Calculated properties

[rev-vdW-DF2] trigonal Ga₃InS₄ (space group P3m1, #156), neutral In vacancy, 32-atom cell, chemical potentials of the pure elements: defect formation enthalpy ΔH_f = 3.16 eV